NiPt5Al2 intermetallic [I4/mmm] | GGA-PBEsol (remark: doubtful: the cell and its end members may not have kept one structure) | energy of mixing ΔE_mix (reference states: Ni3Al and Pt3Al, both in space group Pm-3m) -12.01 meV/atom